When an Al-on-Pb substitution (AlPb) in PbSi5 (P3m1, #156) (1 in 4) is calculated with LDA+SOC, the DOS within ~0.4 eV of E_F is 0.121 states/eV per atom.